Simulation summary

1. YZnAlGe2 (space group P3m1): r²SCAN electron–phonon coupling constant times mean square phonon energy (r2SCAN, including any spin–orbit correction) 98 meV², ω_log (r2SCAN, with any SOC correction) 16.5 meV, μ₀H_c(0 K) 0 mT